DFT results

## rhombohedral Y2C(10-14)/cubic CaO(100) interface
r2SCAN+rVV10 with HSE06 band edges results
remark: this method failed a lab check: a barrier's change between two metals on one substrate
n-SBH: 0.811 eV
p-SBH: 4.50 eV

## Pnma PtSi(011) on R-3m Ba3V2O8(0001)
r2SCAN+rVV10 with HSE06 band edges results
remark: this method failed a lab check: a barrier's change between two metals on one substrate
n-SBH: 1.01 eV
p-SBH: 4.34 eV

## orthorhombic V3B4(001)/rhombohedral RbLuS2(10-14) interface
r2SCAN+rVV10 with HSE06 band edges results
remark: this method failed a lab check: a barrier's change between two metals on one substrate
n-SBH: 0.743 eV
p-SBH: 2.49 eV

## cubic Ta(110)/trigonal CaMg2As2(10-11) interface
r2SCAN+rVV10 with HSE06 band edges results
remark: this method failed a lab check: a barrier's change between two metals on one substrate
n-SBH: 0.205 eV
p-SBH: 1.64 eV

## Fm-3m Pt(110) on P3121 GeO2(10-11), fit 4
r2SCAN+rVV10 with HSE06 band edges results
remark: this method failed a lab check: a barrier's change between two metals on one substrate
n-SBH: 2.09 eV
p-SBH: 3.34 eV

## cubic TbHg(110)/tetragonal InGaAs2(100) [zincblende (110)] interface, fit 2
r2SCAN+rVV10 with HSE06 band edges results
remark: this method failed a lab check: a barrier's change between two metals on one substrate; 4f levels left out
n-SBH: -0.120 eV
p-SBH: 0.679 eV

## cubic VIr3(100)/orthorhombic Sb2S3(100) interface
r2SCAN+rVV10 with HSE06 band edges results
remark: this method failed a lab check: a barrier's change between two metals on one substrate
n-SBH: 1.06 eV
p-SBH: 0.724 eV

## orthorhombic Cu3Sn(001)/cubic ZnSe(100) interface
r2SCAN+rVV10 with HSE06 band edges results
remark: this method failed a lab check: a barrier's change between two metals on one substrate
n-SBH: 1.30 eV
p-SBH: 1.04 eV

## cubic Ag(100)/SnSe(010) [Cmcm] interface
r2SCAN+rVV10 with HSE06 band edges results
remark: this method failed a lab check: a barrier's change between two metals on one substrate
n-SBH: 0.0979 eV
p-SBH: 0.392 eV

## Fm-3m Ir(100) on P-4m2 InGaP2(112) [zincblende (110)]
r2SCAN+rVV10 with HSE06 band edges results
remark: this method failed a lab check: a barrier's change between two metals on one substrate
n-SBH: 0.490 eV
p-SBH: 1.29 eV

## tetragonal In(110)/cubic LaP(100) interface
r2SCAN+rVV10 with HSE06 band edges results
remark: this method failed a lab check: a barrier's change between two metals on one substrate
n-SBH: -0.423 eV
p-SBH: 0.497 eV

## Zr(0001)/1L-MoS2
r2SCAN+rVV10 with HSE06 band edges results
remark: the sheet didn't stay whole; this method failed a lab check: a barrier's change between two contacts, against spectra
n-SBH: 0.817 eV
p-SBH: 1.26 eV

## In(101)/1L-Sb2Te3
r2SCAN+rVV10 with HSE06 band edges results
remark: this method failed a lab check: a barrier's change between two contacts, against spectra
n-SBH: -0.263 eV
p-SBH: 0.997 eV

## hexagonal Dy(10-10)/orthorhombic GeSe(001) interface, fit 2
r2SCAN+rVV10 with HSE06 band edges results
remark: this method failed a lab check: a barrier's change between two metals on one substrate; 4f levels left out
n-SBH: 0.599 eV
p-SBH: 0.733 eV

## Y on top of GaP(001)
r2SCAN with HSE06 band edges results
remark: this method failed a lab check: a barrier's change between two contacts on one III–V crystal; this method failed a lab check: a barrier's change between two nitrides or other such compounds on Si or Ge
n-SBH: 0.790 eV
p-SBH: 1.44 eV

## Ru on top of CdSe(0001)
r2SCAN with HSE06 band edges results
remark: this method failed a lab check: a barrier's change between two contacts on one III–V crystal; this method failed a lab check: a barrier's change between two nitrides or other such compounds on Si or Ge
n-SBH: -0.439 eV
p-SBH: 1.85 eV

## Fm-3m Au(100) on R-3m Ba2PCl(10-14)
r2SCAN+rVV10 with HSE06 band edges results
remark: this method failed a lab check: a barrier's change between two metals on one substrate
n-SBH: 0.577 eV
p-SBH: 1.24 eV

## P63/mmc AlTi4N3(0001) on P63/mmc InSe(0001)
r2SCAN+rVV10 with HSE06 band edges results
remark: this method failed a lab check: a barrier's change between two metals on one substrate
n-SBH: 0.571 eV
p-SBH: 0.551 eV

## Rh(001)/corundum-type Al2O3(01−12)
r2SCAN+rVV10 with HSE06 band edges results
n-SBH: 4.47 eV

## cubic Al(100)/orthorhombic LaInO3(100) interface
r2SCAN+rVV10 with HSE06 band edges results
remark: this method failed a lab check: a barrier's change between two metals on one substrate
n-SBH: 0.225 eV
p-SBH: 4.12 eV

## hexagonal VP(10-10)/monoclinic In2Si2O7(110) interface
r2SCAN+rVV10 with HSE06 band edges results
remark: this method failed a lab check: a barrier's change between two metals on one substrate
n-SBH: 0.658 eV
p-SBH: 4.12 eV

## trigonal Ni2In3(01-11)/cubic YNiBi(110) interface
r2SCAN+rVV10 with HSE06 band edges results
remark: this method failed a lab check: a barrier's change between two metals on one substrate
n-SBH: 0.119 eV
p-SBH: 0.0999 eV

## cubic Ta(110)/rhombohedral RbDyO2(10-14) interface, fit 3
r2SCAN+rVV10 with HSE06 band edges results
remark: this method failed a lab check: a barrier's change between two metals on one substrate; 4f levels left out
n-SBH: 0.880 eV
p-SBH: 4.16 eV

## cubic VN(100)/rhombohedral RbHoS2(0001) interface
r2SCAN+rVV10 with HSE06 band edges results
remark: this method failed a lab check: a barrier's change between two metals on one substrate; 4f levels left out
n-SBH: 2.87 eV
p-SBH: 0.290 eV

## Pd(111)/Bi2O3(−101)
r2SCAN+rVV10 with HSE06 band edges results
n-SBH: 1.88 eV

## Pm-3m CoGa(110) on Fm-3m BaTe(100), fit 2
r2SCAN+rVV10 with HSE06 band edges results
remark: this method failed a lab check: a barrier's change between two metals on one substrate
n-SBH: 0.496 eV
p-SBH: 1.55 eV

## hexagonal Zr(10-11)/cubic BAs(110) interface
r2SCAN+rVV10 with HSE06 band edges results
remark: this method failed a lab check: a barrier's change between two metals on one substrate
n-SBH: 1.04 eV
p-SBH: 0.713 eV

## Os(0001)/La2SiO5(−101)
r2SCAN+rVV10 with HSE06 band edges results
n-SBH: 3.24 eV

## Ca5Ge3 on top of Ge(111)
r2SCAN with HSE06 band edges results
n-SBH: 0.627 eV
p-SBH: 0.0261 eV

## monoclinic Nb2Se3(10-1)/orthorhombic Ba2ZnBi2(010) interface
r2SCAN+rVV10 with HSE06 band edges results
remark: this method failed a lab check: a barrier's change between two metals on one substrate
n-SBH: 0.414 eV
p-SBH: -0.382 eV

## tetragonal Pt2Si(112)/cubic BP(110) interface
r2SCAN+rVV10 with HSE06 band edges results
remark: this method failed a lab check: a barrier's change between two metals on one substrate
n-SBH: 1.07 eV
p-SBH: 0.876 eV

## Ru(0001) on PbO(001) (litharge structure)
r2SCAN+rVV10 with HSE06 band edges results
n-SBH: 0.680 eV